Ir7Ni3 [No. 12], +2.25% biaxial strain in the (001) plane; r2SCAN meta-GGA; net spin moment 0.47 μB/atom
Fe7Pt [P4/mmm]; OFR2; net spin moment 2.35 μB/atom
RuCo5Cu2 [No. 187]; DFT (PBEsol); net spin moment 1.01 μB/atom
alpha-TeVO4 [No. 14], +1.5% biaxial strain in the (100) plane, other dimensions held; DFT (PBEsol); net spin moment 0.17 μB/atom
Mn2Co3Pt4Ni3 [P2/m], +4.5% biaxial strain in the (001) plane, other dimensions held; r2SCAN meta-GGA; net spin moment 1.47 μB/atom
CaCrF6 [No. 225], on the lattice of CaTiF6; OFR2; net spin moment 0.25 μB/atom
KV2Br6 [No. 162], spins alternating (0001) planes; SOGGA; net spin moment 0.00 μB/atom
Fe2Ni9As [No. 123], at 5 GPa; optPBE-vdW; net spin moment 0.85 μB/atom
MgMnFe2N [No. 123]; LDA+SOC; net spin moment 0.64 μB/atom
Mg2ZrMnN4 [No. 10], on the lattice of Mg2ZrTiN4; HSE06 hybrid DFT; net spin moment 0.38 μB/atom
TaVO4 [No. 26]; HSEsol; net spin moment 0.33 μB/atom
VTe2 (vanadium ditelluride) [No. 205]; r2SCAN+rVV10; net spin moment 1.00 μB/atom
CoIn2S4 [I-4]; v2-sregTM; net spin moment 0.43 μB/atom
Be5Fe [F-43m], +1.5% uniaxial strain along [001]; DFT-LDA; net spin moment 0.20 μB/atom
Mn2CrTe6 [No. 12]; DFT-LDA; net spin moment 0.94 μB/atom
Ti2FeCo2 [No. 71]; vdW-DF2; net spin moment 0.20 μB/atom
MnCl2 (manganese chloride) [No. 125]; r2SCAN meta-GGA; net spin moment 0.00 μB/atom
PbMn2F6 [No. 162], spins alternating (0001) planes; DFT (PBEsol); net spin moment 0.00 μB/atom
MnFe6Ge [No. 187], +1.2% uniaxial strain along [11-20]; DFT (PBEsol) (remark: doubtful); net spin moment 0.75 μB/atom
HfZrMoSe6 [No. 146]; rev-vdW-DF2; net spin moment 0.16 μB/atom
Fe2YO [No. 74]; HSE06 hybrid DFT; net spin moment 0.03 μB/atom
BaCoC2O6 [No. 166]; r2SCAN meta-GGA; net spin moment 0.30 μB/atom
V5Te8 [No. 12]; N12; net spin moment 0.41 μB/atom
Fe4PtNi5 [No. 12]; DFT (PBEsol); net spin moment 1.42 μB/atom
Cr2TaNbC4 [No. 10]; HSE06 hybrid DFT; net spin moment 0.65 μB/atom
Mn4HgGaC2 [No. 187], spins ferromagnetic; MN15-L; net spin moment 1.34 μB/atom
D019 MoCo3, -3% uniaxial strain along [1-100], other dimensions held; r2SCAN meta-GGA; net spin moment 0.36 μB/atom
Ni3Cu2Co2 [No. 12]; DFT-LDA; net spin moment 0.66 μB/atom
Mn2AgAl3 [No. 123], -3% uniaxial strain along [001]; SCAN+rVV10; net spin moment 0.83 μB/atom
FePdS2 [No. 187]; PBEsol+SOC; net spin moment 0.49 μB/atom
U3Sb4 [I-43d], +2.4% biaxial strain in the (111) plane; PBEsol+SOC; net spin moment 0.74 μB/atom [measured: unstrained U3Sb4 (Th3P4 type, I-43d): saturation moment per atom = 0.669 μB]
CuSnO2 [No. 12], -4.5% biaxial strain in the (010) plane; rVV10; net spin moment 0.00 μB/atom